{"formula": "BN", "sg": "F-43m", "case": "Mn atom occupying a B lattice site, charge +2, spin 1, about Td symmetry", "xc": "PBEsol on HSE06 geometries", "net spin on all the B atoms [electrons]": 0.18, "net spin on all the Mn atoms [electrons]": 1.84, "net spin on all the N atoms [electrons]": -0.02}